FePtSb2Zr2 (I-42d), v_Pt×, 24 atoms per supercell, pure elements as reference / HSE06 (remark: doubtful: it includes the strain energy of another functional's geometry) / defect formation energy 3.11 eV
AgLaMo2O8 (I-4) / PET-OMat-S (machine-learned potential) / elastic tensor component C44 18.06 GPa / νH 0.356 / longitudinal sound velocity vl (polycrystalline) 4.285 km/s / isotropic aggregate VS 2.027 km/s / Debye temperature from elastic constants 279.0 K
Al5CoHf (P4/mmm), v_Co×, 28-atom simulation cell / SCAN / density of electronic states g(E) within roughly 0.4 eV on either side of the Fermi level 0.357 states/eV per atom
Ag2CaS2 (P-3m1) / optB86b-vdW / calculated widest gap in the density of states around EF 0.792 eV / calculated gap between the highest occupied and lowest unoccupied levels 0.792 eV
Rh4ScZnZr2 (R-3m), Hg_Zn, substitution level 1/4 / r²SCAN+rVV10+SOC (remark: doubtful: it includes the strain energy of another functional's geometry) / substitutional energy 0.49 eV
HfSi2Ta2 (P4/mbm), v_Ta×, 30-atom simulation cell / LDA / density of electronic states g(E) within roughly 0.4 eV on either side of the Fermi level 0.365 states/eV per atom
AlIn5P4Sb2 (Pmm2) / HSE06 / calculated widest gap in the density of states around EF 0.750 eV / calculated gap between the highest occupied and lowest unoccupied levels 0.750 eV
Hf2S2Se4Ti, Bi_S in a sheet, substitution level 1/6 / LDA / work function 5.56 eV